Simulation summary

Compound, Case, Functional, Remark, Result
amorphous HfO2 with 6.7 OH per nm², "trichloro(cyclopentadienyl)hafnium adsorbed on a full inhibitor layer of butanethiol (bound by BuSH + OH* → C4H9S* + H2O; 3.3 per nm²), less one molecule per cell,, 1.19 nm² cell, gas at 10 Pa", transition-state theory on r2SCAN+rVV10, not checked against measurements; one patch of a glass that a learned potential made; with estimated vibrations, "common logarithm of the fraction of sites occupied by the intact molecule at equilibrium at 250 °C, disregarding reactions -0.2"
clean (110) facet of W, "reaction Hf(MeCp)2Me2 → C14H19Hf* + H* (by C-H scission; Hf(MeCp)2Me2 = dimethylbis(methylcyclopentadienyl)hafnium) at a full inhibitor layer of bis(dimethylamino)dimethylsilane (bound by SiMe2(NMe2)2 → SiC4H12N* + C2H6N*; 1.3 per nm²), less one molecule per cell,, 1.48 nm² of surface per supercell", optB88-vdW//r2SCAN+rVV10, not checked against measurements, ΔE_rxn (separated reactants → adsorbed products) -2.06 eV